Formula  System  Theory  Remark  Result
amorphous InGaZnO4 of low density (5.53 g/cm³)  Ga atom (neighbours O at 1.81, 1.85, 1.85 and 1.86 Å; nearest metal Zn at 2.69 Å; 2.07 Å from the defect) at an O vacancy (charge +2; the missing O was bonded to 3 Ga and 1 Zn; nearest metals Ga at 2.1 Å, Zn at 2.3 Å, Ga at 2.4 Å, Ga at 2.4 Å and Ga at 3.1 Å)  HSE06 on r2SCAN geometries  such values missed their lab check; a learned potential made the glass  quadrupole coupling C_Q of ⁷¹Ga -10.1 MHz; field-gradient asymmetry η 0.67
amorphous Ga2O3  Ga atom (bonded to 4 O; 3.40 Å from the defect) at interstitial H (charge +1; as a hydroxyl; nearest metals Ga at 2.5 Å, Ga at 2.6 Å, Ga at 2.9 Å, Ga at 3.0 Å and Ga at 3.3 Å)  HSE06 on r2SCAN geometries  such values missed their lab check; a learned potential made the glass  quadrupole coupling C_Q of ⁷¹Ga 18.9 MHz